Co6Ni7SrO18 (P-1, #2) was studied in r²SCAN+U, where its magnetic moment per atom equals 0.00 Bohr magnetons per atom.
Within r2SCAN, MgBaO2 (P3121, #152) is found to have a magnetic moment per atom of 0.00 Bohr magnetons per atom.
W4FeB4 (Amm2) was studied in r2SCAN, where its magnetic moment per atom equals 0.00 Bohr magnetons per atom.
Within r2SCAN, Sc3S2Cl2 (R-3m) is found to have a magnetic moment per atom of 0.00 Bohr magnetons per atom.
Within r²SCAN+rVV10, Pt2S3 (R-3m, #166) is found to have a magnetic moment per atom of 0.00 Bohr magnetons per atom.
Within r²SCAN+rVV10, NdSr3O4 (P2/c, #13) (remark: 4f moments left out) is found to have a magnetic moment per atom of 0.00 Bohr magnetons per atom.
Within r²SCAN+rVV10, CaO2 (Pa-3, #205) is found to have a magnetic moment per atom of 0.00 Bohr magnetons per atom.
Within r2SCAN, CaLuAlSi2 (Pnma) is found to have a magnetic moment per atom of 0.00 Bohr magnetons per atom.
Mo4Si2P7 (R3m, #160) was studied in optB88-vdW, where its magnetic moment per atom equals 0.00 Bohr magnetons per atom.
Pd2Rh2Ba5Ge4H5F (I-4m2, #119) was studied in r2SCAN, where its magnetic moment per atom equals 0.00 Bohr magnetons per atom.
Within HSE06, Pt5Pd3Se8 (Pmmm, #47) is found to have a magnetic moment per atom of 0.00 Bohr magnetons per atom.
ZnNiYSi2 (P4/nmm, #129) was studied in r2SCAN, where its magnetic moment per atom equals 0.00 Bohr magnetons per atom.
Within r2SCAN, TiSc4O8 (Amm2, #38) is found to have a magnetic moment per atom of 0.00 Bohr magnetons per atom.
Within r²SCAN+rVV10, In2PbS4 (Pnma, #62) is found to have a magnetic moment per atom of 0.00 Bohr magnetons per atom.
Within r²SCAN+rVV10, thiospinel Rh2CoS4 is found to have a magnetic moment per atom of 0.00 Bohr magnetons per atom.
Within r2SCAN, Cu2MgIn2S5 (Cm) is found to have a magnetic moment per atom of 0.00 Bohr magnetons per atom.
Cu3YO3 (Im-3, #204) was studied in r²SCANh, where its magnetic moment per atom equals 0.00 Bohr magnetons per atom.
Ba3Hg5 (P63/mcm) was studied in r2SCAN, where its magnetic moment per atom equals 0.00 Bohr magnetons per atom.
AlB2-type TaB2 (P6/mmm) was studied in PBEsol, where its magnetic moment per atom equals 0.00 Bohr magnetons per atom.
Within r2SCAN, IrPS (Pmn21, #31) is found to have a magnetic moment per atom of 0.00 Bohr magnetons per atom.
Within r2SCAN, Ce2O2Se (P-3m1, #164) is found to have a magnetic moment per atom of 0.00 Bohr magnetons per atom.
Within r²SCAN+rVV10, SnSbSe3 (R3m, #160) is found to have a magnetic moment per atom of 0.00 Bohr magnetons per atom.
Within HSE06+D3, AlSBr (Pna21, #33) is found to have a magnetic moment per atom of 0.00 Bohr magnetons per atom.
AlCdMgBiTe2 (P63mc, #186) was studied in r²SCAN+rVV10, where its magnetic moment per atom equals 0.00 Bohr magnetons per atom.
Within HSEsol, Sn4Rb2TeCl8 (I4/m, #87) is found to have a magnetic moment per atom of 0.00 Bohr magnetons per atom.
V2Mn3Fe4AlSi2 (P-3m1) was studied in r2SCAN, where its magnetic moment per atom equals 0.00 Bohr magnetons per atom.
Within r2SCAN, InNi2U2 (P4/mbm, #127) is found to have a magnetic moment per atom of 0.00 Bohr magnetons per atom.
Co5Ge2B (I4/mcm, #140) was studied in r2SCAN, where its magnetic moment per atom equals 0.68 Bohr magnetons per atom.
Within r2SCAN, HfTa3B8 (P6/mmm) is found to have a magnetic moment per atom of 0.00 Bohr magnetons per atom.
Ag2BeGeTe4 (I-4) was studied in r2SCAN, where its magnetic moment per atom equals 0.00 Bohr magnetons per atom.
Y2CS (C2/m) was studied in HSE06 (remark: the magnetic order is undecided), where its magnetic moment per atom equals 0.00 Bohr magnetons per atom.
Within rev-vdW-DF2, TlF (P-3m1) is found to have a magnetic moment per atom of 0.00 Bohr magnetons per atom.